Benchmark for YCl3·6H2O (P2/c)

### Formation energy
| source | value | notes |
|---|---|---|
| r2SCAN+rVV10 | -1.42 eV/atom | calculated |
| measured | -679.87 kcal/mol for YCl3(H2O)6, or -1.3401 eV/atom | formation enthalpy, 298 K |
| measured | -691.3 kcal/mol for YCl3(H2O)6, or -1.363 eV/atom | formation enthalpy, 298.15 K |